| Formula | Symmetry | Functional | Result |
|---|---|---|---|
| HgVBr2 (mercury vanadium bromide) | P2/c | r2SCAN+U+rVV10 | in-plane effective electron mass m*e,∥ 0.27 m_e; n-type DOS effective mass 0.99 m_e; electron effective density of states (Nc) at 300 K 2.5e+19 per cm³; splitting between the lowest CB and the next like-spin CB 0.00 eV; effective mass (holes) 0.87 m_e; in-plane mh* 0.61 m_e |
| Sr3GeSe4 | Pmn21 | r2SCAN+rVV10 shifted to the HSE06 gap | calculated E_onset − Eg 0.00 eV; direct optical absorption onset E_onset at 10 μm⁻¹ 3.14 eV; linear absorption coefficient (direct transitions, 589 nm) 0.00 per μm; ideal solar cell efficiency for a 0.5 μm thick absorber with direct absorption only 12.1 % |
| Ba2ZnHfSe5 (barium zinc hafnium selenide) | Cmc21 | r2SCAN+rVV10 | a-axis hole effective mass 0.80 m_e; c-axis hole effective mass 1.2 m_e; hole eff. mass (b direction) 1.5 m_e |
| intermetallic TiFe4Pd | F-43m | DFT-r2SCAN | mean Ti Bader volume 10.4 Å^3; mean Fe Bader volume 12.6 Å^3; mean Pd Bader volume 18.3 Å^3 |
| Na2LaAcS4 (sodium lanthanum actinium sulfide) | P2/m | r2SCAN+rVV10 | hull distance 7 meV per atom; E_coh per atom 4.94 eV atom⁻¹; density 4.31 g cm⁻³; formation energy with SOC -2.114 eV atom⁻¹ |
| Mg2CoN2 | C2/m | DFT-r2SCAN | hole effective mass mh* at 3° to the [10−1] axis 5.3 m_e; hole effective mass mh* at 25° from the (001) normal 13 m_e; hole eff. mass (b direction) 16 m_e |
| hexagonal Pd2Ge | P-62m | DFT-r2SCAN | average interband ε₂ between 800 and 2500 nm 20 |
| intermetallic La3IrPd | C2/m | DFT-r2SCAN | volume-normalised absorption cross-section of a small spherical particle in water over 400–700 nm 18 μm²/μm³; volume-normalised absorption cross-section of a small spherical particle in water over 700–1350 nm 7.0 μm²/μm³ |
| intermetallic CaLa2Rh | R-3m | DFT-r2SCAN | magnitude of CQ(La) 1.94 MHz; maximum lanthanum nuclear quadrupole resonance (NQR) frequency 0.416 MHz; main component Vzz of the EFG tensor at Rh -1.49 ×10²¹ V/m²; asymmetry parameter of the electric field gradient at Rh 0.00 |
| Sr6Te5 (strontium telluride) | C2/m | r2SCAN+rVV10 | mean Bader effective charge QB of Sr 1.41 e; mean Bader effective charge QB of Te -1.52 e |
| Ti5SnSi2 (titanium tin silicide) | I4/mcm | DFT-r2SCAN | elastic constant C11 268 GPa; elastic constant C12 56.5 GPa; elastic constant C13 80.9 GPa; elastic constant C33 167 GPa; elastic constant C44 70.6 GPa; elastic constant C66 75.9 GPa |
| NiAl2Si | P-3m1 | DFT-r2SCAN | E_form -0.31 eV atom⁻¹ |
| K8I3Br4Cl | R-3m | r2SCAN+rVV10 | K 3p electron count per atom (filled states) 6.0; VBM-referenced center of mass of the occupied K 3p partial DOS -12.06 eV; I 5p electron count per atom (filled states) 5.7; VBM-referenced center of mass of the occupied I 5p partial DOS -0.50 eV; Br 4p electron count per atom (filled states) 5.8; VBM-referenced center of mass of the occupied Br 4p partial DOS -1.09 eV |
| CsPaUO6 (cesium protactinium uranium oxide) | Imma | DFT-r2SCAN | E_form -3.35 eV atom⁻¹ |
| MnP-type RhAs | - | DFT-r2SCAN | ε2 at 0.5 eV excluding the intraband (Drude) term 43; ε2 at 0.75 eV excluding the intraband (Drude) term 36; ε2 at 1 eV excluding the intraband (Drude) term 25; ε2 at 1.25 eV excluding the intraband (Drude) term 18; ε2 at 1.5 eV excluding the intraband (Drude) term 18; ε2 at 2 eV excluding the intraband (Drude) term 23 |
| intermetallic Sr3GaAl3 | C2/m | DFT-r2SCAN | calculated electronic band gap 0.00 eV |